Calculated properties

At the r2SCAN level, IrPt2W3 in P4/mmm, No. 123 (at the lattice parameters of Nb3IrPt2) shows a ρ × λ parallel to the c axis of 23.76 10⁻¹⁶ Ω m². At the r2SCAN level, CaP2Zr in R-3m, No. 166 shows a ρ × λ parallel to the c axis of 82.73 10⁻¹⁶ Ω m².